| Compound | Symmetry | Case | Method | Remark | Result |
|---|---|---|---|---|---|
| Na₂SiTeO₆ | R3 | substitutional tantalum impurity at the tellurium site (Ta_Te), substituted fraction x = 1/4 | DFT (PBEsol) | - | net spin magnetization integrated over the cell 1 Bohr magnetons; highest spin moment of any atom 0.114 Bohr magnetons |
| chalcopyrite ZnSiAs₂ | - | substitutional iron impurity at the silicon site (Fe_Si), substituted fraction x = 1/8 | DFT (PBEsol) | doubtful: the moment doesn't fit the electron count, so bands are partly filled on this k-mesh | net spin magnetization integrated over the cell 3.429 Bohr magnetons; highest spin moment of any atom 2.685 Bohr magnetons |
| CuAu-ordered CuInS₂ | P4̄m2 | substitutional iridium impurity at the indium site (Ir_In), substituted fraction x = 1/8 | DFT (PBEsol) | doubtful: the moment doesn't fit the electron count, so bands are partly filled on this k-mesh | net spin magnetization integrated over the cell 0.591 Bohr magnetons; highest spin moment of any atom 0.210 Bohr magnetons |
| B3 BeS | - | substitutional bismuth impurity at the beryllium site (Bi_Be), with 3.7% bismuth | hybrid DFT (HSE06) | doubtful | net spin magnetization integrated over the cell 0.250 Bohr magnetons; highest spin moment of any atom 0.067 Bohr magnetons |
| stannite Cu₂HgGeS₄ | I4̄2m | substitutional arsenic impurity at the mercury site (As_Hg), substituted fraction x = 1/4 | HISS | doubtful | net spin magnetization integrated over the cell 0.500 Bohr magnetons; highest spin moment of any atom 0.176 Bohr magnetons |
| Ga4Al2N5P | Cm | neutral Ga vacancy (site 1 of 4), 36-atom cell | DFT (PBEsol) | doubtful | net spin magnetization integrated over the cell 1 Bohr magnetons |
| ScGa₃Al₃N₇ | Cm | substitutional cadmium impurity at the aluminum site (Cd_Al) (site 2 of 3), substituted fraction x = 1/9 | DFT (LDA) | - | net spin magnetization integrated over the cell 0.999 Bohr magnetons; highest spin moment of any atom 0.232 Bohr magnetons |
| PbTi3O7 | P21/m | Li substituting for Pb, 1 in 4 | DFT (r2SCAN) | doubtful | net spin magnetization integrated over the cell 1 Bohr magnetons |
| RbKHgTe | F4̄3m | substitutional strontium impurity at the potassium site (Sr_K), substituted fraction x = 1/8 | DFT (PBEsol) | doubtful: the moment doesn't fit the electron count, so bands are partly filled on this k-mesh | net spin magnetization integrated over the cell 0.628 Bohr magnetons; highest spin moment of any atom 0.026 Bohr magnetons |
| 2H-BaNiO₃ | - | substitutional copper impurity at the nickel site (Cu_Ni), substituted fraction x = 1/6 | DFT (r2SCAN) | - | net spin magnetization integrated over the cell 1 Bohr magnetons; highest spin moment of any atom 0.447 Bohr magnetons |
| InMn₂GaO₆ | R3 | substitutional lead impurity at the gallium site (Pb_Ga), substituted fraction x = 1/4 | DFT (r2SCAN) | - | net spin magnetization integrated over the cell 31 Bohr magnetons; highest spin moment of any atom 3.804 Bohr magnetons |
| SrMn₂Sb₂ | P3̄m1 | substitutional tellurium impurity at the antimony site (Te_Sb), substituted fraction x = 1/12 | TM | doubtful | net spin magnetization integrated over the cell 0.191 Bohr magnetons; highest spin moment of any atom 4.083 Bohr magnetons |
| In4Ga2PAs5 | Pm | neutral As vacancy (site 3 of 5), 24-atom cell | mBEEF | doubtful | net spin magnetization integrated over the cell 0.403 Bohr magnetons; highest spin moment of any atom 0.054 Bohr magnetons |
| CsMg3CdAs3 | Pmm2 | neutral As-on-Mg antisite (site 1 of 3), 32-atom cell | PBEsol+D3 | doubtful: the moment doesn't fit the electron count, so bands are partly filled on this k-mesh | net spin magnetization integrated over the cell 0.774 Bohr magnetons; highest spin moment of any atom 0.274 Bohr magnetons |
| AuAsS4 | P-1 | neutral Au vacancy (site 1 of 2), 36-atom cell | DFT (PBEsol) | - | net spin magnetization integrated over the cell 1 Bohr magnetons; highest spin moment of any atom 0.350 Bohr magnetons |
| clinopyroxene MgGeO₃ | C2/c | substitutional boron impurity at the germanium site (B_Ge), substituted fraction x = 1/8 | TM | - | net spin magnetization integrated over the cell 1 Bohr magnetons; highest spin moment of any atom 0.630 Bohr magnetons |
| delafossite CuGaO₂ | - | substitutional zirconium impurity at the copper site (Zr_Cu), with 14.3% zirconium | SCAN+rVV10 | doubtful: the moment doesn't fit the electron count, so bands are partly filled on this k-mesh | net spin magnetization integrated over the cell 2.53 Bohr magnetons; highest spin moment of any atom 0.949 Bohr magnetons |
| Cs2KRhF6 | Fm-3m | neutral Cs vacancy, 40-atom cell | DFT (PBEsol) | - | net spin magnetization integrated over the cell 1 Bohr magnetons; highest spin moment of any atom 0.164 Bohr magnetons |
| Sr₃Sn₂O₇ | Cmcm | substitutional gold impurity at the tin site (Au_Sn), substituted fraction x = 1/4 | DD-PBE0 | doubtful | net spin magnetization integrated over the cell 0.500 Bohr magnetons; highest spin moment of any atom 0.240 Bohr magnetons |
| Sn₃GeSi₂N₈ | R3m | neutral silicon antisite on the nitrogen site (Si_N) (next to 1 Ge), supercell size: 28 atoms | r2SCAN+rVV10 | doubtful | net spin magnetization integrated over the cell 0.250 Bohr magnetons; highest spin moment of any atom 0.033 Bohr magnetons |
| BaTiAs2O8 | P-3 | N substituting for O (4-fold site), 1 in 24 | rVV10 | - | net spin magnetization integrated over the cell 1 Bohr magnetons; highest spin moment of any atom 0.537 Bohr magnetons |
| KMo₂O₂Cl₇ | C2/c | substitutional selenium impurity at the chlorine site (Se_Cl) (site 4 of 4), substituted fraction x = 1/14 | WC | - | net spin magnetization integrated over the cell 3 Bohr magnetons; highest spin moment of any atom 0.797 Bohr magnetons |
| CsGaSe₂ | C2/c | neutral vacancy on the cesium sublattice (V_Cs), supercell size: 32 atoms | hybrid DFT (HSE06) | doubtful | net spin magnetization integrated over the cell 1 Bohr magnetons |
| InMnVF6 | P312 | neutral F interstitial, 27-atom cell | DFT (PBEsol) | - | net spin magnetization integrated over the cell 20 Bohr magnetons; highest spin moment of any atom 4.311 Bohr magnetons |